Simulation summary

r2SCAN run on W3ReS4Se4 (Pmm2) finished: density of states within about 0.4 eV of the Fermi level = 0.186 states/eV per atom, spin polarisation near the Fermi level = 11.75 %, largest spin moment on one atom = 0.368 μB
rev-vdW-DF2 run on ZrRuAl (P31m), neutral Al vacancy, 27-atom cell finished: density of states within about 0.4 eV of the Fermi level = 0.678 states/eV per atom
r2SCAN run on Ba₃Se₂Po (No. 164), (112̄0) slab, 9.5 Å thick finished: surface energy = 0.57 J/m²
HSE06 run on Nb₃MoRu₂ (No. 65) (remark: doubtful: it includes the strain energy of another functional's geometry) finished: energy of formation = -0.38 eV per atom
r2SCAN run on BaPdZn₂ (No. 160), (112̄0) slab, 6.6 Å thick finished: surface energy = 0.75 J/m²
PBEsol run on TiPd₂Zn₃ (No. 99), neutral missing palladium atom (next to 4 Pd, 1 Ti and 9 Zn), 24-atom host supercell, chemical potentials taken from the elemental phases finished: defect formation energy = 1.77 eV
HSE06 run on HfNbCS (No. 187), (112̄0) slab, 8.3 Å thick (remark: doubtful: it includes the strain energy of another functional's geometry) finished: surface energy = 2.29 J/m²
r2SCAN run on SnSi7C2 (Cm), neutral C vacancy (next to 2 Si), 30-atom cell (remark: doubtful: the result may have an error that comes from the set-up or the analysis) finished: mean outward shift of the defect site's first shell of neighbours = -0.021 Å
r2SCAN run on RuCoCu₂ (No. 123) finished: calculated band gap = 0.00 eV
r2SCAN run on SrCaTe₄ (No. 125), (100) slab, 13.7 Å thick finished: ionization potential = 4.87 eV
PBEsol run on HfTi₂Cu₃Ga₃ (No. 38) finished: energy of formation = -0.35 eV per atom
SOGGA run on NbSn₃S₈, neutral niobium antisite on the tin site (site 1 of 2) in a sheet, 36-atom supercell finished: density of states within about 0.4 eV of the Fermi level = 0.206 states/eV per atom
PBEsol run on TaNb₂Ge₆ (No. 21) finished: energy of formation = -0.41 eV per atom
PBEsol run on Zr₄RhGa (No. 97), neutral oxygen interstitial, 24-atom host supercell, chemical potentials taken from the elemental phases finished: defect formation energy = -4.50 eV
revTPSS run on Rb₂PdSe₂ (No. 71), (100) slab, 7.6 Å thick finished: electron affinity = 2.31 eV
r2SCAN run on Ca₆CoNiMn₂O₁₂ (No. 155) (remark: not the ground state) finished: reflectance at 589 nm = 18.33 %, refractive index at 589 nm = 2.496, extinction coefficient at 589 nm = 0.050, refractive index at 193 nm = 1.968, extinction coefficient at 193 nm = 0.909
PBEsol run on anticotunnite Mg₂Si, (010) slab, 6.3 Å thick finished: work function = 4.25 eV
DD-r2SCANH run on CsRbNa₂Se₂ (No. 99), lead on the sodium site, 1 of 8 replaced finished: calculated gap between filled and empty levels = 1.877 eV, net spin moment of the cell = 1 μB, largest spin moment on one atom = 0.288 μB
HSE06 run on FrNa₂AsS₄ (No. 121), tellurium on the sulfur site, 1 of 16 replaced finished: lattice constant a = 7.297 Å, lattice constant c = 9.045 Å, mean distance from the doped site to its nearest neighbour = 2.531 Å, change in volume per atom = 2.061 %
r2SCAN+D3(BJ) run on MgYPdAg (F-43m), (110) surface, 12.0 Å film finished: surface energy = 1.28 J/m²
PET-OMat-S (machine-learned potential) run on Hf₆FeNi (No. 139), (100) slab, 8.9 Å thick finished: surface energy = 1.52 J/m²
PBEsol+SOC run on Co2P2O7 (C2/m) finished: density of states within about 0.4 eV of the Fermi level = 0.614 states/eV per atom, largest spin moment on one atom = 2.619 μB, largest orbital moment on one atom, in size = 0.258 μB
LDA run on Cd₃Se₂Te (No. 44), (100) slab, 13.2 Å thick finished: ionization potential = 5.72 eV
PBEsol run on SrTcO₃ (No. 74), neutral missing oxygen atom (5-fold site), 30-atom supercell finished: density of states within about 0.4 eV of the Fermi level = 0.485 states/eV per atom
MS0 run on K2NiF4-type Ca₂SiO₄, potassium on the calcium site, 1 of 10 replaced (remark: doubtful: it includes the strain energy of another functional's geometry) finished: substitution energy = 5.34 eV
r2SCAN+rVV10 run on Ge₂SeTe (No. 26), nanosheet, 2-layer stack (remark: doubtful: the cells may differ in a second way, such as a distortion that only some of them made, so their differences needn't come from the stated change) finished: cleavage energy = 0.52 J/m²
r2SCAN+D3(BJ) run on PuNTe (P4/nmm), neutral Pu vacancy, 24-atom cell, from the pure elements finished: defect formation energy = 8.59 eV
WC run on alpha-TeO2 (P41212), (101) surface, 8.1 Å film finished: ionization potential = 5.66 eV
HSE06 run on BaRuRhP₂ (No. 119) finished: density of states within about 0.4 eV of the Fermi level = 0.285 states/eV per atom
r2SCAN run on antiperovskite MgCo₃C, indium on the magnesium site, 12.5% In doping finished: density of states within about 0.4 eV of the Fermi level = 0.838 states/eV per atom, spin polarisation near the Fermi level = -26.53 %, net spin moment of the cell = 22.34 μB, largest spin moment on one atom = 1.057 μB
PBEsol+DMFT run on cubic perovskite SrFeO₃ (No. 221), tin on the iron site, 1 of 7 replaced finished: largest lasting moment of a d shell in the paramagnet = 3.733 μB, largest instantaneous moment of a d shell = 3.892 μB
optPBE-vdW run on Ti₂NAs (No. 194) finished: density of states within about 0.4 eV of the Fermi level = 0.395 states/eV per atom